compound & symmetry & system & method & remark & result \\
\hline
monoclinic C13H10N4O5 & #5 & - & HSE06+D3 & - & smallest first-neighbour distance of carbon 1.079 Å; maximum distance from C to its first-shell neighbors 1.455 Å \\
monoclinic Ag2Au6InSb & #5 & - & PET-OMAD-S (machine-learned potential) & - & enthalpy of formation -0.04 eV per atom \\
trigonal S2TaTe2Ti & #156 & - & vdW-DF2 & - & enthalpy of formation -0.87 eV per atom \\
InBi2Se4 & R-3m & - & rVV10 & without LO-TO splitting & highest optical phonon frequency at Γ 159 1/cm \\
monoclinic C7H4Br2S & #11 & - & RS-DDH & - & calculated VBM–CBM gap 2.90 eV \\
cubic AuNi3O & #221 & - & DFT-PBEsol & without LO-TO splitting & highest optical phonon frequency at Γ 527 1/cm \\
tetragonal BFeY & #129 & (001) plane strained biaxially by +3% & DFT-PBEsol & - & volume 16.0 A^3/atom \\
trigonal S3Sb4Se2Te & #156 & -0.75% uniaxial deformation along [1-100] & DFT-r2SCAN & - & calculated VBM–CBM gap 0.51 eV \\
SnPt4S4Se6 & P3m1 & - & HSE06+D3(BJ) & - & calculated VBM–CBM gap 0.20 eV \\
A15 GeV3 & #223 & +5.4% shear deformation between [110] and [001] & MACE-MPA-0 (machine-learned potential) & - & strain energy 7.534 meV per atom; shear stress 3.493 GPa \\
monoclinic O4Rb4Ru & #12 & - & DFT-r2SCAN & - & average first-shell bond length around the Rb site 2.884 Å \\
tetragonal Co8Pt & #139 & +0.5% uniaxial deformation along [110] & MACE-MPA-0 (machine-learned potential) & - & volume 11.6 A^3/atom \\
rhombohedral CNTiV & #160 & - & SevenNet-0 (machine-learned potential) & - & enthalpy of formation -1.06 eV per atom \\
Co2C & Pbcn & on the lattice of Co2N & DFT-PBEsol & - & bulk modulus B0 303 GPa \\
monoclinic AgAl5IrY & #12 & - & DFT-r2SCAN & - & volume 18.2 A^3/atom \\
Mg2ZnGe2O7 & P-421m & - & rigid-ion Morse (force field) & without LO-TO splitting & highest optical phonon frequency at Γ 992 1/cm \\